Simulation summary

Crystal & Symmetry & Method & Average electron effective mass [m_e] \\
\hline
CoTi(PO4)2 & P1 & r2SCAN+U & 26.00 \\
Cs2TlNiOF5 & I4mm & r2SCAN+U & 0.65 \\